[DFT (PBE)] AuAgSc₂ in Fm-3m: volume = 20 Å³/atom
[DFT (LDA)] MgInGaO₄ in Imma: volume = 11 Å³/atom
[DFT (LDA)] FeMn₇C₂ in P4/mmm (remark: doubtful): magnetic moment = 0.2 μB/atom
[DFT (PBEsol)] RuMnPtNi in Pmmm: formation energy = -0.1 eV/atom
[PET-MAD-S 1.6 (machine-learned potential)] Cs2CdPbF6 in Fm-3m: formation energy = -2.7 eV/atom
[PET-MAD-S 1.6 (machine-learned potential)] ordered Ta₁.₅Nb₀.₅O₅ in Amm2: volume = 17 Å³/atom
[DFT (r2SCAN)] ZrGeO₄ in I-4m2: electron effective mass = 0.59 m_e
[DFT (PBEsol)] LiNbO₃ in C2/m, under uniaxial strain of -1.6% in the [100] direction: longest distance from Li to its first shell of neighbours = 2.053 Å, mean transverse strain = 0.324 %
[PBE+D3(BJ)] HfPtSe₄ in P2/m, biaxial ε∥ = +1.6%, (100) plane: longest distance from Pt to its first shell of neighbours = 2.583 Å, strain normal to the (100) plane = -1.548 %
[RPBE] H2GeMoO6 in R-3 (remark: doubtful: it includes the strain energy of another functional's geometry): formation energy = -1.0 eV/atom
[HSE06@PBE] In₂GaP₃ in I-4m2, biaxial ε∥ = -3%, (110) plane: computed band gap = 1.6 eV
[DFT (PBEsol)] MoP2 in C2/m, +2% uniaxial strain along [010]: longest distance from P to its first shell of neighbours = 2.743 Å, mean transverse strain = -0.331 %
[DFT (PBEsol)] Ga₇As₆Sb in I-4m2, (001) biaxial strain, ε∥ = +1.6%, ε⊥ = 0: mean distance to the nearest neighbour = 2.498 Å, shortest distance from Sb to its first shell of neighbours = 2.614 Å, longest distance from Sb to its first shell of neighbours = 2.614 Å
[GFN1-xTB (tight binding)] wurtzite InAs: lowest optical phonon at the zone centre (negative if imaginary) = 14.82 cm⁻¹
[vdW-DF-cx] CuAlAsCl in R3m, -1.2% biaxial strain in the (0001) plane: computed band gap = 1.3 eV
[DFT (PBEsol)] HfZr₂TiO₈ in Cm, under uniaxial strain of -3.6% in the [100] direction: computed band gap = 2.8 eV